compound, space group, functional, volume [Å³ per atom]
SrAu2S4, I41/a, r²SCAN, 22.7